Simulation summary

At the B3LYP-D4/C-PCM with no outer waters level, FeF(H₂O)₅²⁺ (aq) (octahedral, S = 5/2) shows a Fe-F distance of 1.821 Å, a shortest Fe–O(water) distance of 2.068 Å and a longest Fe–O(aqua) distance of 2.094 Å.